Simulation summary

α-cristobalite SiO2(101) with 4.9 Q³ silanols/nm², C atom (in C6H17N3Sn; bonded to 2 H and N) of the adsorbed product of the step O-Sn(NMe2)3* + H → O-Sn(NMe2)2(NMeCH2)* + H2 (earlier: Sn(NMe2)4 binds at O-H and loses NMe2 as HNMe2), coverage = 0.61/nm2 by HSE06 ΔSCF on r2SCAN+rVV10 geometries (remark: not checked against measurements; the product may have lower forms; about the mean of a spin-split line) -> C 1s core-level shift (CLS) referenced to C with 3 H and one N as bonded neighbors in the isolated Sn(NMe2)4 molecule -0.52 eV
clean β-Si3N4(0001) slab, C atom (bonded to H and 2 C, and to N of the surface; C-C 1.55 to 1.57 Å, C-surface N 1.49 Å) of intact adsorbed aniline, coverage = 0.67/nm2 by PBEsol ΔSCF on r2SCAN+rVV10 geometries (remark: not checked against measurements; the surface is metastable, as it has a lower form) -> core-level C 1s binding-energy shift (relative to C bonded to H and 2 C in gaseous aniline, 1.39 and 1.39 Å from its heavy neighbours) 2.02 eV
clean α-Al2O3(0001) surface, C atom (bonded to H, N and C; C-N 1.35 Å, C-C 1.40 Å) of intact adsorbed pyrrole, coverage = 0.73/nm2 by r2SCAN ΔSCF on r2SCAN+rVV10 geometries (remark: not checked against measurements) -> core-level C 1s binding-energy shift (relative to C bonded to H, N and C in gaseous pyrrole) 0.22 eV, initial-state part of the C 1s shift (relative to C bonded to H, N and C in gaseous pyrrole) 1.29 eV, final-state (screening) part of the C 1s shift (relative to C bonded to H, N and C in gaseous pyrrole) -1.07 eV
pristine Ir(111), C atom (in C14H17Ru; bonded to 3 C and Ru; one of 2 alike) of the adsorbed product of the step Ru(EtCp)2 → C14H17Ru* + H* (Ru(EtCp)2 dissociates at a C-H bond of an ethyl's CH3), coverage = 0.98/nm2 by RPBE ΔSCF on r2SCAN+rVV10 geometries (remark: not checked against measurements; the product may have lower forms) -> core-level C 1s binding-energy shift (relative to C bonded to 3 C and Ru in gaseous Ru(EtCp)2, after adding the adsorbate-free surface's work function) -0.04 eV